DFT results

titanium tin platinum selenide (TiSnPt2Se8) (space group P-1, #2), Cl_{Se} (site 4 of 4), 1 in 16 by hybrid DFT (HSE06) (remark: doubtful: it includes the strain energy of another functional's geometry) -> substitution energy -1.01 eV
Rb2PdO2 (space group Immm), S substituting for O, 1 in 14 by DFT (PBEsol) -> substitution energy 0.88 eV
ScRu2CoGa4 intermetallic (space group R-3m, #166), Fe_{Co}, 1 in 4 by DFT (PBEsol) -> substitution energy 0.45 eV
yttrium scandium selenide (YScSe2) (space group P4/mmm, #123), P_{Se} (next to 2 Sc and 4 Y), 1 in 16 by DFT (LDA) (remark: doubtful: it includes the strain energy of another functional's geometry) -> substitution energy -0.17 eV
scandium sulfide (Sc5S6) (space group C2/m, #12), In_{Sc} (site 3 of 3), 1 in 15 by DFT (PBEsol) -> substitution energy 4.41 eV
copper tin sulfide (CuSn2S4) (space group I4_1/amd, #141), Ag_{Cu}, 1 in 4 by DFT (PBEsol) -> substitution energy 0.41 eV
HfPd9Sn2 intermetallic (space group P4/mmm, #123), As_{Sn}, 1 in 4 by MACE-MPA-0 (machine-learned potential) -> substitution energy 1.27 eV
lanthanum palladium germanide (LaPd4Ge2) (space group P4_2/mnm, #136), Al_{Ge}, 1 in 8 by r2SCAN+SOC (remark: doubtful: it includes the strain energy of another functional's geometry) -> substitution energy -0.20 eV
MgYAuCu intermetallic (space group F-43m, #216), Pd_{Au}, 1 in 8 by hybrid DFT (HSE06) -> substitution energy -0.22 eV
La3Pd2Ni7 intermetallic (space group C2/m, #12), Au_{Pd}, 1 in 6 by hybrid DFT (HSE06) -> substitution energy 0.30 eV
TiRh3 intermetallic (space group Pm-3m, #221), Zn_{Rh}, 1 in 24 by hybrid DFT (HSE06) -> substitution energy 0.11 eV
gallium aluminum antimonide (GaAl5Sb6) (space group R3, #146), Sn_{Ga}, 1 in 4 by DFT (PBEsol) -> substitution energy 0.91 eV
NbAgIn2 intermetallic (space group P4/mmm, #123), Li_{Ag}, 1 in 8 by N12 (remark: doubtful: it includes the strain energy of another functional's geometry) -> substitution energy -0.25 eV
barium gold germanide (BaAu3Ge) (space group C2/m, #12), Ag_{Au} (4-fold site), 1 in 18 by hybrid DFT (HSE06) -> substitution energy 0.24 eV
strontium magnesium phosphide (Sr3MgP) (space group Pm-3m, #221), Se_{P}, 1 in 8 by DFT (PBEsol) (remark: doubtful) -> substitution energy -1.16 eV
CuGa3As2Se2 (space group P-4m2), Bi substituting for As, 1 in 8 by MACE-MPA-0+D3(BJ) (machine-learned potential) -> substitution energy 1.25 eV
Ni2InBi intermetallic (space group P-6m2, #187), Sn_{Bi} (site 1 of 2), 1 in 9 by DFT (LDA) (remark: doubtful: it includes the strain energy of another functional's geometry) -> substitution energy -0.65 eV
NbAu2 intermetallic (space group I4/mmm, #139), W_{Nb}, 1 in 9 by DFT (r2SCAN) -> substitution energy 1.32 eV
FeIr3 (space group P4/mmm), Mg substituting for Ir (site 1 of 2), 1 in 24 by MACE-MPA-0 (machine-learned potential) -> substitution energy -0.08 eV
BiSb3S6 (space group P2_1/m, #11), Zn_{Sb} (site 1 of 3), 1 in 12 by r2SCAN+rVV10 -> substitution energy -0.02 eV
Mn3Fe3Ni (space group R3m), Ru substituting for Fe (next to 6 Fe, 5 Mn and 3 Ni), 1 in 12 by DFT (PBEsol) (remark: doubtful) -> substitution energy 0.18 eV
SrCu2AsSb (space group P4/nmm, #129), Bi_{Sb}, 1 in 8 by DFT (r2SCAN) -> substitution energy 0.60 eV
tantalum germanide (Ta10Ge7) (space group P-31m, #162), In_{Ge} (6-fold site), 1 in 14 by DFT (r2SCAN) -> substitution energy 2.65 eV
yttrium germanide (Y4Ge7) (space group P2_1, #4), Sn_{Ge} (site 2 of 7), 1 in 28 by DFT (r2SCAN) (remark: doubtful: the cells may differ in a second way, such as a distortion that only some of them made, so their differences needn't come from the stated change) -> substitution energy 0.37 eV
calcium iridium oxide (Ca4IrO6) (space group R-3c, #167), Sn_{Ir}, 1 in 4 by DFT (r2SCAN) -> substitution energy -2.32 eV
Cu3Zn intermetallic (space group I4/mmm, #139), Cd_{Zn}, 1 in 9 by r2SCAN-L (remark: doubtful: it includes the strain energy of another functional's geometry) -> substitution energy 0.68 eV
Ti4MoCo3 (space group P4/mmm), Hf substituting for Ti (next to 4 Co, 4 Mo and 6 Ti), 1 in 16 by DFT (r2SCAN) -> substitution energy 0.40 eV
Sr2CaLaIr intermetallic (space group P4/mmm, #123), Mn_{Ir}, 1 in 6 by r2SCAN+rVV10 (remark: doubtful: it includes the strain energy of another functional's geometry) -> substitution energy 2.15 eV
Föppl-structure LiO, Ag_{Li} (site 2 of 2), 1 in 16 by DFT (LDA) -> substitution energy 6.18 eV
V3Al (space group Pm-3n), Ru substituting for Al, 1 in 8 by DFT (PBEsol) -> substitution energy -0.97 eV
Ni4AgIn intermetallic (space group F-43m, #216), Au_{Ag}, 1 in 4 by AM05 (remark: not the ground state; doubtful: it includes the strain energy of another functional's geometry) -> substitution energy -0.24 eV
Ni10Sn3 intermetallic (space group P6_3/m, #176), In_{Sn}, 1 in 6 by optB88-vdW (remark: doubtful: it includes the strain energy of another functional's geometry) -> substitution energy 0.31 eV